Calculated properties

Formula	Symmetry	System	Theory	m_Zr at the TS [μ_B]	Defect relaxation volume in the saddle-point configuration [Å^3]	Minimum Zr-Al distance at the transition state [angstrom]	Minimum Zr-Nb distance at the transition state [angstrom]
niobium trialuminide	I4/mmm	vacancy-mediated migration of zirconium, substituting for Al, as a complex with a vacant Al site	DFT (r2SCAN)	0	9.1	2.78	2.85